Task: estimate the HSE06@PBE result for the (100) facet of monoclinic GaInO3 (12.9 Å thick layer).
Answer: electron affinity 4.8 eV

Task: estimate the PBE+D3 result for the (110) facet of cubic BAs (F-43m) (15.3 Å thick layer).
Answer: electron affinity 4.8 eV

Task: estimate the PBE+D3(BJ) result for a 2D form of rhombohedral ScSbSe2Te (R3m) (2L) (remark: doubtful).
Answer: electron affinity 3.8 eV

Task: estimate the PBE+D3(BJ) result for a 2D form of orthorhombic CuSiO3 (Pmma) (2L) (remark: not the ground state).
Answer: electron affinity 5.7 eV

Task: estimate the PBE result for the (11-20) facet of rhombohedral ZnSiN2 (R3m) (7.6 Å thick layer).
Answer: electron affinity 4.3 eV

Task: estimate the PBEsol result for the (100) facet of tetragonal CuNaSe (P4/nmm) (10.1 Å thick layer).
Answer: electron affinity 3.5 eV

Task: estimate the HSE06@PBE result for a 2D form of orthorhombic SnGeSSe (Pmc21) (thickness 1 layer) (remark: doubtful).
Answer: electron affinity 3.6 eV

Task: estimate the HSE06 result for the (11-20) facet of 9R-ZnS (7.5 Å thick layer).
Answer: electron affinity 2.8 eV
Experimentally, ZnS (phase not stated) has an electron affinity of 3.9 eV (300 K).

Q: What does r²SCAN give for the (11-20) facet of rhombohedral ordered AlP0.4As0.6 (R3m) (6.0 Å thick layer)?
A: The electron affinity is 5.0 eV.

Q: What does r²SCAN give for the (001) facet of orthorhombic Bi2Li9Sb (Immm) (21.0 Å thick layer)?
A: The electron affinity is 3.1 eV.

Task: estimate the PBE result for the (11-20) facet of trigonal Ga3As2Sb (P3m1) (4.2 Å thick layer).
Answer: electron affinity 3.8 eV

Task: estimate the PBEsol result for the (11-20) facet of rhombohedral PbBaS2 (R-3m) (6.5 Å thick layer).
Answer: electron affinity 3.0 eV